First-principles data

When triclinic Zr$_7$O$_{13}$(TeO$_3$) (No. 1) is calculated with DFT-r2SCAN, the magnetic moment per atom is 0.00 μ_B/atom.
We ran DFT-r2SCAN on monoclinic Ti$_3$GeSi$_5$ (No. 5) and found that its magnetic moment per atom is 0.00 μ_B/atom.
We ran DFT-r2SCAN on rhombohedral Sc$_2$O$_3$ (scandium(III) oxide) (No. 166) and found that its magnetic moment per atom is 0.00 μ_B/atom.
When HgP6ON10 (C2/m) is calculated with r2SCAN+rVV10, the magnetic moment per atom is 0.00 μ_B/atom.
We ran DFT-r2SCAN on hexagonal NiZn$_3$ (No. 194) and found that its magnetic moment per atom is 0.00 μ_B/atom.
We ran r2SCAN+rVV10 on orthorhombic CsRb$_2$VSe$_3$S (No. 36) and found that its magnetic moment per atom is 0.00 μ_B/atom.
We ran r2SCAN+rVV10 on Ga4As2S3 (Cmc21) and found that its magnetic moment per atom is 0.00 μ_B/atom.
We ran DFT-r2SCAN on Re4TcC3 (P3m1) and found that its magnetic moment per atom is 0.00 μ_B/atom.
When C54 TiGe2 (Fddd) is calculated with BEEF-vdW, the magnetic moment per atom is 0.00 μ_B/atom.
We ran DFT-r2SCAN on orthorhombic LuCoC$_2$ (No. 38) and found that its magnetic moment per atom is 0.00 μ_B/atom.
We ran DFT-r2SCAN on tetragonal K$_2$PdSi$_5$S$_{12}$ (No. 85) and found that its magnetic moment per atom is 0.00 μ_B/atom.
We ran r2SCAN+rVV10 on tetragonal LiTcO$_2$F$_4$ (No. 113) and found that its magnetic moment per atom is 0.00 μ_B/atom.
When monoclinic RbCuSiS$_3$ (No. 12) is calculated with r2SCAN+rVV10, the magnetic moment per atom is 0.00 μ_B/atom.
When hexagonal Co$_{10}$Sb$_3$ (No. 194) is calculated with DFT-r2SCAN, the magnetic moment per atom is 1.33 μ_B/atom.
When tetragonal ordered Mg$_{0.5}$Zn$_{0.5}$Te (No. 122) is calculated with r2SCAN+rVV10, the magnetic moment per atom is 0.00 μ_B/atom.
When NaIrTl2H6 (Fm-3m) is calculated with DFT-r2SCAN, the magnetic moment per atom is 0.00 μ_B/atom.
We ran DFT-r2SCAN on In2WO4 (I4/mmm) and found that its magnetic moment per atom is 0.00 μ_B/atom.
When cubic YAgSn (No. 216) is calculated with DFT-r2SCAN, the magnetic moment per atom is 0.00 μ_B/atom.
We ran DFT-r2SCAN on MoTc2Si (P42/n) and found that its magnetic moment per atom is 0.00 μ_B/atom.
When tetragonal Cs$_2$MgBr$_4$ (No. 139) is calculated with DFT-r2SCAN, the magnetic moment per atom is 0.00 μ_B/atom.
We ran DFT-r2SCAN on orthorhombic Co$_2$NiN (No. 20) and found that its magnetic moment per atom is 0.00 μ_B/atom.
When orthorhombic ZrSe$_5$ (No. 63) is calculated with optB86b-vdW, the magnetic moment per atom is 0.00 μ_B/atom.
When rhombohedral Mg$_8$TiHg$_7$ (No. 160) is calculated with DFT-r2SCAN (remark: the magnetic order is undecided), the magnetic moment per atom is 0.00 μ_B/atom.
When monoclinic K$_3$Mo$_2$O$_8$ (No. 15) is calculated with r2SCAN+U (remark: the magnetic order is undecided), the magnetic moment per atom is 0.08 μ_B/atom.
We ran DFT-r2SCAN on La2C3 (I-43d) and found that its magnetic moment per atom is 0.00 μ_B/atom.
We ran r2SCAN+rVV10 on CaMg3Te4 (R-3m) and found that its magnetic moment per atom is 0.00 μ_B/atom.
When orthorhombic ZnInO(BO$_3$) (No. 62) is calculated with r2SCAN+rVV10, the magnetic moment per atom is 0.00 μ_B/atom.
When Zr7RhIn2 (P4/mmm) is calculated with DFT-r2SCAN, the magnetic moment per atom is 0.00 μ_B/atom.
When rhombohedral LiPaO$_3$ (No. 148) is calculated with r2SCAN+rVV10, the magnetic moment per atom is 0.00 μ_B/atom.
When trigonal Sc$_{18}$Hf$_4$Zn$_{41}$ (No. 143) is calculated with DFT-r2SCAN, the magnetic moment per atom is 0.00 μ_B/atom.
When orthorhombic La$_2$Th$_2$TiN$_5$ (No. 71) is calculated with DFT-PBEsol, the magnetic moment per atom is 0.00 μ_B/atom.
When tetragonal K$_2$Ba$_3$Zr$_2$Nb$_{14}$O$_{23}$F$_2$ (No. 139) is calculated with DFT-r2SCAN, the magnetic moment per atom is 0.00 μ_B/atom.